{"compound": "amorphous Al2O3 surface with an OH density of 7.2 nm⁻²", "system": "full inhibitor layer of 2,2,6,6-tetramethyl-3,5-heptanedione (enol) (bound by Hthd + OH* → C11H19O2* + H2O), 1.8 molecules per nm² in a 1.11 nm² surface cell", "method": "r2SCAN+rVV10", "remark": "one patch of a glass that a learned potential made; the slab has a lower form", "highest occupied level of the slab (relative to vacuum) [eV]": -5.41, "lowest unoccupied level of the slab (relative to vacuum) [eV]": -1.86}
{"compound": "gaseous YH2⁻", "system": "singlet, anion of: yttrium dihydride", "method": "ωB97X-D3(BJ)", "harmonic wavenumber (mode 1 of 3 in ascending order) [cm-1]": 344, "harmonic wavenumber (mode 2 of 3 in ascending order) [cm-1]": 1242, "harmonic wavenumber (mode 3 of 3 in ascending order) [cm-1]": 1320}
{"compound": "amorphous In-Ga-Zn-O (In:Ga:Zn = 1:4:1)", "system": "O atom (bonded to 1 In and 2 Ga; 2.82 Å from the defect) at interstitial H (charge -1; as H on metal; nearest metals Ga at 1.6 Å, Zn at 2.5 Å, Ga at 2.7 Å, In at 2.9 Å and In at 3.3 Å)", "method": "r2SCAN", "remark": "such values missed their lab check; a learned potential made the glass; usually not the lowest form at this charge", "quadrupole coupling C_Q of ¹⁷O [MHz]": 5.41, "field-gradient asymmetry η": 0.43}
{"compound": "4H-SiC", "space_group": "P63mc", "system": "Si on C's site next to interstitial H, 4H polytype, charge -1, Cs symmetry, local vibrational mode: the 3rd highest of 3", "method": "r2SCAN", "isotope shift of the harmonic wavenumber (D in place of the defect's H) [cm-1]": -346.1, "harmonic H/D wavenumber ratio (D in place of the defect's H)": 1.345}
{"compound": "free-standing 2H-MoSe2 monolayer with Ni at the Se site", "method": "rev-vdW-DF2", "remark": "a lower bound, as the guest's own compounds aren't counted; not checked against measurements", "formation energy when neutral (Mo-rich, with Ni from fcc Ni) [eV]": 2.14, "formation energy when neutral (Se-rich, with Ni from fcc Ni) [eV]": 3.07}
{"compound": "Σ31 (7-32)[11-2] symmetric tilt grain boundary in bcc Mo", "method": "r2SCAN", "remark": "not checked against measurements", "work of separation [J/m²]": 4.54}
{"compound": "gaseous CuBr2", "system": "name: copper dibromide", "method": "binary-encounter-Bethe (BEB) theory on Hartree-Fock orbitals with an ωB97M-V threshold", "remark": "not checked against measurements; Hartree-Fock's electronic state may differ from DFT's", "peak total electron-impact ionization cross section [Å²]": 11.0, "electron energy at the peak of the ionization cross section [eV]": 64}
{"compound": "clean TiN (100) facet", "system": "reaction SiMe3(NHSiMe3) → hmds* + H* (by N-H scission, with the H going to the surface's N; SiMe3(NHSiMe3) = hexamethyldisilazane), surface cell area 1.16 nm²", "method": "r2SCAN+rVV10", "length of the new H-N bond in the product [Å]": 1.04}
{"compound": "α-tellurium dioxide", "space_group": "P4_12_12", "system": "substitutional S impurity at the O site, at the chemical-potential limit giving the lowest formation energy, Δμ(S) = -1.02 eV, Δμ(O) = -1.58 eV (elemental references)", "method": "r2SCAN with HSE06 band edges", "remark": "not checked against measurements", "formation energy with Fermi level at valence band top (charge +4) [eV]": -3.55, "formation energy with Fermi level at valence band top (charge +3) [eV]": -1.51, "formation energy with Fermi level at valence band top (charge +2) [eV]": -0.57, "formation energy with Fermi level at valence band top (charge 0) [eV]": 2.18, "formation energy with Fermi level at valence band top (charge -1) [eV]": 6.06, "formation energy with Fermi level at valence band top (charge -2) [eV]": 8.80}
{"compound": "monoclinic zirconia", "space_group": "P2_1/c", "system": "substitutional S impurity at the O site, O site with Zr coordination number 3 and average bond distance 2.09 Å, supercell moment 0 μB for charge +6, 1 μB for charge +5, metastable atomic arrangement for charge +6", "method": "r2SCAN", "remark": "it has rearranged away from the named sites; one charge is never the lowest (negative U); an unsure charge correction; the host also self-traps holes; such energies were too low in their lab check", "vertical photoionization energy (hole release from charge +6) [eV]": 3.40}
{"compound": "amorphous InGaZnO4 with a low mass density of 4.75 g cm⁻³", "system": "Zn atom (bonded to 4 O; 3.54 Å from the defect) at interstitial H (charge +1; as a hydroxyl; nearest metals Ga at 2.4 Å, In at 2.7 Å, Ga at 3.3 Å, Zn at 3.5 Å and Ga at 3.7 Å)", "method": "r2SCAN", "remark": "such values missed their lab check; a learned potential made the glass", "quadrupole coupling C_Q of ⁶⁷Zn [MHz]": 30.4, "field-gradient asymmetry η": 0.33}
{"compound": "Al on a Ni site at the Σ5 (210)[001] symmetric tilt grain boundary of CaF2-type NiSi2", "system": "A = 1.30 nm² per solute", "method": "PBEsol", "remark": "not checked against measurements", "segregation energy from a substitutional site in bulk NiSi2 (negative if bound) (most stable site) [eV]": -1.79}